DFT results

Compound & Space group & Method & Remark & Energy relative to the F-43m ordering [meV atom⁻¹] \\
\hline
MnPtSb & P-43m & WC & doubtful: it includes the strain energy of another functional's geometry & 218.2 \\
LiZnN (lithium zinc nitride) & P42/mmc & HSE & doubtful: it includes the strain energy of another functional's geometry & 104.3 \\
BaSrZrSnO6 & P4/nmm & GGA-PBEsol & - & 17.50 \\
ZrPtSi & P4/nmm & DFT-LDA & doubtful: it includes the strain energy of another functional's geometry & 543.8 \\